{"formula": "BS", "sg": "P-3m1", "xc": "r2SCAN+rVV10", "net magnetization [μ_B/atom]": 0.0}